First-principles data

β-Si3N4(0001) with 6.0 NH2 and 6.0 NH per nm², surface N atom (bonded to 2 H, and to O of the adsorbate; 1.1 Å above the adsorbate-free surface's top heavy atom) beside reacted O3 (split into O2 (on Si) and H2NO (with NH2 from the slab, with no bond to the surface)), coverage 0.67 per nm² | r2SCAN on r2SCAN+rVV10 geometries (remark: other products may be lower; less sure, as electrons probably drifted into a level that the hole pulls down) | Bader charge on N in the core-hole state, including the charge of the hole -0.73 e
(101) surface of α-cristobalite SiO2 at a coverage of 4.9 OCH3 nm⁻², reaction SiMe3(NMe2) → SiMe3* + NMe2* (opening one of the surface's Si-O bonds; SiMe3(NMe2) = (dimethylamino)trimethylsilane), simulation cell cross-section 1.63 nm² | r2SCAN+rVV10 | d_TS(Si–O) of the bond formed in the reaction 1.75 Å | d_TS(N–Si) of the bond formed in the reaction 1.79 Å | Si–N separation at the saddle point for the bond that breaks 2.43 Å | O–Si separation at the saddle point for the bond that breaks 2.70 Å | lower limit of the transition-state imaginary frequency 106 cm^-1
adsorbed Ru monomer on clean NiSi(010) (Miller indices referred to the Pnma cell with shortest edge b) | RPBE (remark: the same calculation in r2SCAN+rVV10 missed its lab check on barriers; probably depends on the cell's size; the thin slab distorts; the surface is metastable, as it has a lower form) | surface migration energy by the hopping mechanism, easiest direction 1.765 eV | surface migration energy by the hopping mechanism, second easiest direction 3.163 eV
reaction SiF2(NH2)2 + H2O → NH3 + SiF2(OH)(NH2) in aqueous solution, 1 M undissociated species in pure water, implicit solvent only | PBE0-D3(BJ)/SMD//B3LYP-D4 (remark: checked against only a few measurements) | Gibbs free energy of reaction at 25 °C -35.7 kJ/mol